wurtsalt ZnZrN2 by GLLB-SC -> calculated band gap 3.86 eV
ordered Hf0.5Zr1.5Zn (P4mm), on the lattice of HfZr3Cu2 by HSE06 -> calculated band gap 0.00 eV
InSbGeTe4 (R3m), -1% biaxial strain in the (0001) plane by rVV10 (remark: doubtful: the gap is so narrow that the bands may be crossed or inverted) -> calculated band gap 0.02 eV
AuCuAl2Se4 (I-4), +1.12% shear strain between [100] and [001] by r2SCAN0 -> calculated band gap 2.66 eV